DFT results

- n = 2 Ruddlesden–Popper Sr3Ti2O7, iridium on the strontium site (Ir_Sr) (9-fold site), 1 out of 12: HSE06 hybrid DFT lattice constant a 3.900 Å, lattice constant c 20.26 Å, change in volume per atom 0.237 %